Simulation summary

beta′-ZnAg, +1% strain along [111], no Poisson relaxation | DFT (PBE) | theoretical electronic band gap 0.00 eV [measured: unstrained ZnAg (phase not stated): band gap = 0 eV (metallic, no gap)]
ordered TaSi0.5Ge0.5 in Pmmm, at 1.5 GPa | DFT (PBE) | longest Ge–neighbour distance in the first coordination sphere 2.620 Å | ΔV/V -0.870 %
Al2Zr4CN in P312 | BLYP (remark: doubtful: it includes the strain energy of another functional's geometry) | E − E(P-3m1 ordering) -15.77 meV atom⁻¹
GaIn2Se3, sheet, uniaxial Δa/a_0 = +1%, with a the shortest lattice vector | DFT (PBEsol) | conduction band minimum below the vacuum level 4.28 eV